Computed values

HSE06-D3(BJ)//r2SCAN+rVV10 predicts that the reaction hexyne → C6H10(HO)* (in which the surface's Si-O bond parts, with what it took from the surface in brackets; hexyne = 3-hexyne) on amorphous SiO$_2$ with 4.1 OH/nm² (supercell area of 1.45 nm²) (remark: r2SCAN+rVV10 missed its lab check on barriers; one patch of a glass that a learned potential made; the slab has a lower form) has a transition-state energy relative to the adsorbed state of 2.16 eV and a TS energy relative to separated reactants of 1.23 eV.
HSE06-D3(BJ)//r2SCAN+rVV10 predicts that the reaction Cl* + H* → HCl(g) (recombinative desorption) at neighbouring atoms of two dimers in one row (Si-Cl and Si-H) on otherwise clean Si(001)-2×1, strained by +1.5% in its plane (2.44 nm² cell) (remark: r2SCAN+rVV10 missed its lab check on barriers; no saddle was found) has an energy barrier of 2.73 eV.
r2SCAN+rVV10 gives the reaction H* + H* → H2(g) (recombinative desorption) at the two atoms of one dimer (Si-H and Ge-H) on H-covered Si(001)-2×1 (2.36 nm² cell) (remark: this method missed its lab check on barriers; a higher saddle may lie on the way; other bonds change too; the surface rearranged as it relaxed) an energy barrier of 2.28 eV and an E$_a$,rev (from adsorbed products) of 0.49 eV.
ωB97M-V//r2SCAN+rVV10 gives the reaction C3H9OSi* + H2O → C3H10OSi + OH* at a full inhibitor layer of (dimethylamino)trimethylsilane (bound by SiMe3(NMe2) + H* → SiC3H9* + C2H7N; 3.9 per nm²) on amorphous Ta$_2$O$_5$ with 4.7 OH/nm² (supercell area of 1.27 nm²) (remark: r2SCAN+rVV10 missed its lab check on layers' densities and losses; one patch of a glass that a learned potential made; the slab has a lower form) a transition-state energy relative to the adsorbed state of 1.04 eV, a TS energy relative to separated reactants of 0.28 eV, a reaction energy before product desorption, relative to the separated reactants of -0.37 eV, an E(separated products) − E(separated reactants) of 0.80 eV and a product desorption energy of 1.17 eV.
ωB97M-V//r2SCAN+rVV10 predicts that the reaction HfCl4 → HfCl3* + Cl* (dissociative adsorption) on bare monoclinic HfO$_2$(-111) (surface supercell of 1.31 nm²) (remark: r2SCAN+rVV10 missed its lab check on barriers; a lower path may exist) has a forward reaction barrier from the adsorbed state of 0.84 eV, a transition state energy with respect to the isolated reactants of -2.91 eV and a reverse barrier of 0.37 eV.
r2SCAN+rVV10 predicts that the etch step (*N)2(*NH)SiF + H2O(g) → (*N)(*NH)SiF(OH) + *NH (H2O breaking the Si-N back bond (to *N)) on a-Si$_3$N$_4$ surface model with 4.3 NH$_2$ sites and 4.3 NH sites per nm² (Si center, neighbors before reaction F (1.61 Å), N (1.70 Å), N (1.78 Å) and N (1.82 Å), scission of the 1.82 Å bond, 1.16 nm² cell) (remark: this method missed its lab check on barriers; its edge-sharing tetrahedra may be unusually reactive; one patch of a glass that a learned potential made; one site of one small amorphous model; the surface is metastable, as it has a lower form) has a ΔE‡ relative to the adsorbed reactants of 1.33 eV, a barrier height relative to the separated reactants of 0.59 eV and a reverse barrier of 2.64 eV.
ωB97M-V//r2SCAN+rVV10 predicts that the etch step (*Ge)2(*GeH)Ge(OH) + HF(g) + H2O(g) → (*Ge)2(*GeH)GeF + H2O(g) + H2O(g) (HF replacing OH, with H2O as the proton's relay) on Ge(100)-(2×1) with one OH and one H on each dimer, all OH on the same side of the dimer row (at a site where one Ge atom starts bonded to O at 1.80, Ge at 2.44, Ge at 2.45, Ge at 2.51 Å, 1.28 nm² cell) (remark: r2SCAN+rVV10 missed its lab check on barriers) has an intrinsic barrier from the adsorbed state of 0.59 eV, a TS energy relative to separated reactants of -0.73 eV, a reverse activation barrier relative to the adsorbed products of 0.45 eV and an overall activation barrier including product desorption (maximum energy increase from any state to a subsequent one) of 1.05 eV.
optB88-vdW//r2SCAN+rVV10 predicts that the reaction phenol → C6H5O* + H* (by C-H scission) on bare copper(111) (supercell area of 0.88 nm²) (remark: r2SCAN+rVV10 missed its lab check on barriers) has a transition-state energy relative to the adsorbed state of 1.61 eV and a TS energy relative to separated reactants of 0.86 eV.